monoclinic SrMn₇N₁₀ in Pc, no. 7 by DFT-r2SCAN → DOS at the Fermi level 0.17 per eV per atom
Cu6MgS6 in R-3m by DFT-r2SCAN → DOS at the Fermi level 0.38 per eV per atom
tetragonal MgPd₆Pt in P4/mmm, no. 123 by DFT-r2SCAN → DOS at the Fermi level 1.29 per eV per atom
rhombohedral Cu₂FeSn₃S₈ in R3̄m, no. 166 by DFT-r2SCAN → DOS at the Fermi level 0.039 per eV per atom